DFT results

InGaN2 (space group P3m1); GFN1-xTB (tight binding) (remark: without LO-TO splitting); maximum zone-center phonon frequency (no LO-TO splitting) 466 1/cm
TiV5W2 (space group I4/mmm); r2SCAN; a-axis lattice constant 6.117 Å; c-axis length 6.106 Å; ρ 9.744 g/cm3; avg. NN distance r_NN 2.647 Å
tetragonal AlIr2MnY (space group I-4m2); r2SCAN (remark: not the ground state); net spin moment 0.79 μB per atom
hexagonal BiCa (space group P63/mmc), +1.6% biaxial strain in the (0001) plane; HSE06 (remark: doubtful: the k-points may have missed a band edge, or a crossing of bands); theoretical bandgap energy 0.23 eV